DFT results

formula & symmetry & functional & net moment [μB per atom] \\
\hline
K3Ra2AmO6 & C2/m & DFT (r2SCAN) & 0.33 \\
SrLa3Zn2 & P4/mmm & DFT (r2SCAN) & 0.00 \\
orthorhombic Fe$_{6}$HfZn$_{6}$ & Immm, no. 71 & DFT (r2SCAN) & 1.01 \\
tetragonal Gd$_{2}$O$_{7}$W$_{2}$ & I4$_{1}$/a, no. 88 & r2SCAN+U & 1.64 \\